First-principles data

We ran HSE06 on an In atom (bonded to 5 O at 2.06 to 2.20 Å; 2.6 Å from the defect's centre; 3.2 Å into the amorphous In3GaZn2O8 from the interface) at N on O's site with added H (charge +3; spin moment 1 μB; 1.8 Å into the amorphous In3GaZn2O8 from the interface) in a stack of amorphous HfO2/amorphous In3GaZn2O8 heterostructure (remark: one small model of the interface; includes a wider rearrangement of the stack; atoms move off their sites; a lower structure may be missing) and found that its ground-state IAO charge of In is 1.19 e.
We ran rev-vdW-DF2 on pseudomorphic tantalum on titanium (0001) (remark: the same calculation in r2SCAN+rVV10 missed its lab check on wetting; the slab's magnetism may be an artefact) and found that its energy change per atom on transferring metal from its unstrained bulk to monolayer 1 (negative when it wets) is 0.33 eV, its layer-resolved formation energy per atom, ML 2, relative to unstrained bulk metal is 0.08 eV, its areal energy cost of depositing the first monolayer from the bulk metal (negative if favorable) is 0.72 J/m^2, its per-atom atomization energy of the first adsorbed monolayer, to free atoms and the bare substrate is 7.92 eV and its energy per atom to bury the first monolayer beneath the top substrate layer is -0.15 eV.
We ran r²SCAN+rVV10 on SiH3(NMe2) adsorbed on W(110), with half a layer of O in threefold hollows (2×1) (intact molecule, surface coverage 0.88 nm^-2) (remark: not checked against measurements; partly dissociated, with a bond stretched by over 18%; at best metastable, as a reacted form is lower in r2SCAN+rVV10) and found that its adsorbate binding energy E_b (more negative = stronger binding) is -1.66 eV.
We ran DD-RSH-CAM on interstitial Au in α-Al2O3 [R-3c] (remark: the guest may have taken a host atom's site) and found that its d_NN(Au–O) at q = +5 is 1.93 Å, its d_NN(Au–O) at q = +4 is 1.95 Å, its d_NN(Au–O) at q = +3 is 2.02 Å, its d_NN(Au–O) at q = +2 is 2.02 Å and its d_NN(Au–O) at q = +1 is 2.03 Å.
We ran PBE0-D3(BJ)//ωB97X-D3(BJ) on the gas-phase dissociative electron attachment e⁻ + TeMe → Te⁻ + CH3 (remark: not checked against measurements) and found that its minimum energy thermochemically required for the reaction at 0 K is 0.38 eV.
We ran rev-vdW-DF2 on a single Si antisite atom on the Ir sublattice, 0.8 Å beneath the Si-terminated (011) surface of IrSi (indices refer to a cell with b < a < c) (remark: metastable, as the impurity lies lower away from the site) and found that its h_Si above the clean-surface top atomic plane is -0.86 Å, its off-site displacement of Si is 0.45 Å, its interatomic distance between Si and the closest other Si is 2.45 Å, its distance between Si and the closest Ir atom is 2.61 Å, its Bader net atomic charge Q(Si) is 0.45 e and its maximum host-atom displacement is 0.54 Å.
When the reaction AlH(acac)* → Al(acac)* + H* on Cu(111) (acac: acetylacetonate) is calculated with r²SCAN+rVV10//rev-vdW-DF2 (remark: this method puts whole depositions too far uphill), the energy of reaction with all species adsorbed separately is -0.03 eV.
We ran r²SCAN ΔSCF on r²SCAN+rVV10 geometries on an O atom (bonded to H and C, and to Ta of the surface) of intact adsorbed EtOH on distorted, bare (100) slab of cubic TaN (adsorption density 0.65 nm⁻²) (remark: its lab check passed, but had no case like this; the thin slab distorts; the surface is metastable, as it has a lower form; the slab is probably too thin, so it may be 0.4 eV off) and found that its E_B(O 1s) (E_F = 0, calibrated to one experimental line) is 534.58 eV.
We ran transition-state theory on RPBE//r²SCAN+rVV10 on the etch step (*O)3Si(OH) + H2O(g) → (*O)2Si(OH)2 + *OH (H2O breaking the Si-O back bond) on hydroxylated α-cristobalite SiO2(101) with 4.9 single silanols per nm² (1.63 nm^2 surface supercell) (remark: r2SCAN+rVV10 missed its lab check on barriers) and found that its log10 of the rate of passing over the activation barrier in s⁻¹ per available site, gas reactant at 1 Torr, 25 °C is -22.5, its log10 of the rate of passing over the activation barrier in s⁻¹ per available site, gas reactant at 1 Torr, 250 °C is -12.2, its log10 of the rate of passing over the activation barrier in s⁻¹ per available site, gas reactant at 1 Torr, 600 °C is -6.6, its log10 of the first-order rate constant in s⁻¹ for reaction of the adsorbed reactant at 25 °C is -17.1, its log10 of the first-order rate constant in s⁻¹ for reaction of the adsorbed reactant at 250 °C is -4.5 and its log10 of the first-order rate constant in s⁻¹ for reaction of the adsorbed reactant at 600 °C is 2.1.
We ran HISS on a N interstitial defect in wurtzite ZnO [#186] (M_tot = 2 μ_B at q = +1, M_tot = 1 μ_B at q = 0) (remark: such values missed their lab check) and found that its vertical defect-to-conduction-band transition energy, initial charge 0 is 2.26 eV and its vertical emission energy for recombination of a valence band hole with the defect in charge state 0 is 1.20 eV.
We ran rev-vdW-DF2 on CH2OH(a) → CHOH(a) + H(a) on CoAl(110)-Al/Co (remark: this method missed its lab check) and found that its activation energy from the adsorbed reactant is 0.17 eV.
When an O atom (bonded to 2 In and 2 Ga; 2.97 Å from the defect) at an O vacancy holding two H (charge 0; as two H on metals; the missing O was bonded to 1 In and 2 Ga; nearest metals Ga at 1.8 Å, In at 2.2 Å, Ga at 2.5 Å, Ga at 2.9 Å and Ga at 3.5 Å) in amorphous In-Ga oxide (In:Ga = 3:1) is calculated with r2SCAN (remark: such values missed their lab check; a learned potential made the glass), the C_Q (e²qQ/h) of ¹⁷O is 4.51 MHz and the quadrupole asymmetry parameter η is 0.57.
When the surface reaction CCH2OH_ads → CCHOH_ads + H_ads on single-crystal Ir(111) is calculated with harmonic transition-state theory on optB88-vdW//rev-vdW-DF2 (remark: the same calculation in rev-vdW-DF2 missed its lab check on barriers), the decadic logarithm of the forward rate coefficient in s⁻¹ at 200 °C is 7.1, the decadic logarithm of the forward rate coefficient in s⁻¹ at 300 °C is 8.0, the decadic logarithm of the forward rate coefficient in s⁻¹ at 400 °C is 8.6 and the common logarithm of the rate constant of the back reaction in s⁻¹ per site, at 300 °C and unit coverages is 5.8.
When the reaction SiMe3(OMe) → SiMe3* + OMe* (SiMe3(OMe) = methoxytrimethylsilane) on bare Mo(110) (1.12 nm² cell) is calculated with r²SCAN+rVV10, the Bader charge of the reacting Mo atom at the transition state is 0.19 e, the Bader charge of the reacting Si atom at the transition state is 2.71 e and the Bader charge of the reacting O atom at the transition state is -1.39 e.
We ran HSE06 on an O atom (bonded to 1 H at 0.97 Å, 1 Si at 1.71 Å and 1 Hf at 2.21 Å; bonded to the added H; 0.9 Å into the amorphous SiO2 from the interface) at interstitial H (charge +1; 1.7 Å into the amorphous SiO2 from the interface) in a stack of amorphous HfO2/amorphous SiO2 heterostructure (remark: one small model of the interface) and found that its ground-state IAO charge of O is -0.79 e.
We ran r²SCAN+rVV10 with HSE06 band edges on a La-for-Al substitution in AlSb [#216] (remark: spin-orbit coupling matters here, and is left out; less sure for a partly filled d or f shell; a charge may not be stable) and found that its (0/+1) defect level above the top of the valence band is 0.05 eV and its (0/+1) defect level below the bottom of the conduction band is 1.71 eV.
We ran ωB97M-V//ωB97X-D3(BJ) on the gas-phase dissociation ZnEt(OSiH3)⁻ → Zn(OSiH3) + C2H5⁻ (remark: not checked against measurements) and found that its E_diss at 0 K is 3.39 eV.
We ran one-shot HSE06 on r²SCAN+rVV10 orbitals and geometries on an m-HfO2 (011) slab in vacuum (P21/c, 7 cation layers) (clean slab) (remark: this method missed its lab check; the k-mesh can miss a band edge) and found that its ionization energy from the bulk VBM at the surface with the higher vacuum level is 7.59 eV and its depth of the bulk valence band maximum below the lower of the two surface vacuum levels is 7.10 eV.
When the wet-etch step in which HF in water breaks the Si-O bond of the SiO2 cluster model Si(OSiH3)2(OH)-OH (with 3 extra explicit water molecules and 1 M etchant, via an associative route) is calculated with ωB97M-V/SMD//B3LYP-D4 (remark: this method missed its lab check), the ΔG_RC relative to isolated reactants (T = 25 °C) is 18.9 kJ mol⁻¹, the G_rel of the Si–F bond-forming, H-transfer transition state TS1 (25 °C, zero at separated reactants) is 55.4 kJ mol⁻¹, the relative Gibbs energy of intermediate 1 (adduct, 25 °C, separated reactants = 0) is 44.5 kJ mol⁻¹, the ΔG(TS2, 2 H transfers) vs. separated reactants at 25 °C is 54.8 kJ mol⁻¹, the relative free energy at 25 °C of the adduct formed as the second intermediate, with the sum of the isolated reactants set to zero is 22.0 kJ mol⁻¹ and the ΔG(TS3, Si–O cleavage) vs. separated reactants at 25 °C is 33.7 kJ mol⁻¹.
When the exit-channel complex of the gas-phase MoOF4 + AlH(CH3)2 → MoH(O)F3 + Al(CH3)2F ligand exchange (S = 0) is calculated with PW6B95-D3(BJ)//ωB97X-D3(BJ) (remark: not checked against measurements), the relative enthalpy at 298 K (vs. separated reactants) is -207.6 kJ mol⁻¹.
When EtOH adsorbed on bare bixbyite In2O3(111) (intact molecule, surface coverage 0.56 nm^-2) is calculated with rev-vdW-DF2//r²SCAN+rVV10, the adsorbate binding energy E_b (more negative = stronger binding) is -1.03 eV.
When a Cu interstitial defect in zinc-blende GaSb is calculated with DD-RSH-CAM (remark: a lower state may be missing; this method missed its lab check), the highest thermodynamically stable charge state is 1 e.
When an O atom (neighbours Ga at 1.88 Å (which has 4 O), Zn at 2.04 Å (3 O), In at 2.12 Å (5 O), Zn at 2.15 Å (5 O); 2.56 Å from the defect) at an O vacancy (charge 0; the missing O was bonded to 2 In and 2 Zn; nearest metals In at 1.8 Å, Zn at 2.0 Å, Zn at 2.1 Å, In at 2.4 Å and Zn at 3.2 Å) in amorphous In-Ga-Zn oxide (In:Ga:Zn = 3:1:1) is calculated with r2SCAN (remark: such values missed their lab check; a learned potential made the glass), the C_Q (e²qQ/h) of ¹⁷O is 2.63 MHz and the quadrupole asymmetry parameter η is 0.68.
We ran B2GP-PLYP-D3(BJ)//ωB97X-D3(BJ) on H⁻ production by DEA to gas-phase GaH2F with GaHF as the neutral fragment (remark: not checked against measurements) and found that its minimum energy thermochemically required for the reaction at 0 K is 2.76 eV.